* Ga6AsP3Sb2 (P1, no. 1): PBEsol ΔEf -0.26 eV atom⁻¹
* WN (tungsten mononitride) (P6_3mc, no. 186): PET-MAD-S 1.6 (machine-learned potential) ΔEf -0.16 eV atom⁻¹; vs experiment: WN (phase not stated): formation enthalpy = -0.124 eV/atom
* Sr2ZrRuO6 (I4/m, no. 87): PBEsol ΔEf -2.67 eV atom⁻¹
* Na2TaNbO6 (R3, no. 146): PBEsol ΔEf -2.67 eV atom⁻¹